DFT results

## monoclinic CmS₂ (P2₁/m), uniaxial [001] strain of -0.8%
PBEsol+D4 results
total magnetic moment per atom: 0.0 μB per atom

## orthorhombic TaTi₃Co₁₂ (Immm), at p = 4.5 GPa
DFT (r2SCAN) results
remark: doubtful
total magnetic moment per atom: 0.9 μB per atom

## hexagonal Sc₃BN₄ (P6̄m2)
hybrid DFT (HSE06) results
calculated energy gap: 1.1 eV

## C8H8I4 (P21/c), +1% uniaxial strain along [010]
DFT (r2SCAN) results
calculated energy gap: 2.6 eV